DD-RSH-CAM with spin-orbit coupling gives Pb2WO5 (C2/m) a calculated DD-RSH-CAM minimum direct gap minus fundamental gap of 0.39 eV.
DD-RSH-CAM with spin-orbit coupling gives cubic ZrO2 (Fm-3m) a calculated DD-RSH-CAM minimum direct gap minus fundamental gap of 0.34 eV.
DD-RSH-CAM with spin-orbit coupling gives MgCdZn2Te4 (I-42m, No. 121) a calculated DD-RSH-CAM minimum direct gap minus fundamental gap of 0.00 eV.
DD-RSH-CAM with spin-orbit coupling gives CdZn3Se4 (I-42m, No. 121) a calculated DD-RSH-CAM minimum direct gap minus fundamental gap of 0.00 eV.